GLLB-SC predicts that SnGe2C4Si [I-4, tetragonal] has a calculated band gap Eg of 2.7 eV. r²SCAN+D3(BJ) gives Cu6SnO8 [Fm-3m] (at 6 GPa) an average DOS within approximately ±0.4 eV of the Fermi level of 0.416 states/eV per atom.